Computed values

r2SCAN predicts that CaMnRhP2 (space group I-4m2) (+0.5% uniaxial strain along [100]) has a volume per atom of 15.5 Å3/atom. HSE06 predicts that BaHgPH (space group P4/nmm) has a computed bandgap energy of 0.28 eV.